Formula, Space group, Theory, Effective mass of electrons [mₑ]
cubic ordered Cs₀.₂₅Rb₀.₇₅Cl, Pm-3m, r2SCAN+rVV10, 0.44
monoclinic AlBa₂SiP, P2₁/m, r2SCAN+rVV10, 0.49
trigonal Ce₂N₂Se, P-3m1, r2SCAN, 4.90
triclinic CuNi₂Ti₃P₆O₂₄, P1, r2SCAN+U, 48.00
monoclinic PuSr₂NaO₆, P2₁/c, r2SCAN, 19.00
tetragonal K₁₀O₃I₄, I4/mmm, r2SCAN+rVV10, 0.36
monoclinic AuKI₃, P2₁/c, r2SCAN+rVV10, 0.32
Sr6Mn5O15, R32, r2SCAN+U, 4.40
monoclinic Zn₂BaRb₂O₄, C2/m, r2SCAN, 0.40
orthorhombic ReCs₂O₃Cl₃, Pnma, r2SCAN+rVV10, 9.40
orthorhombic Pt₃Cs₂Se₄, Fmmm, r2SCAN+rVV10, 1.00
Li2Sc2ZrSe6, C2/m, r2SCAN, 0.60
Rb6OSe2, P-3m1, r2SCAN+rVV10, 0.34
CeSc(BO3)2, R-3, r2SCAN+U, 13.00
tetragonal CdLa₂BaO₅, I4/mcm, r2SCAN, 0.95
triclinic Zr₃PoCl₇, P1, r2SCAN+rVV10, 4.00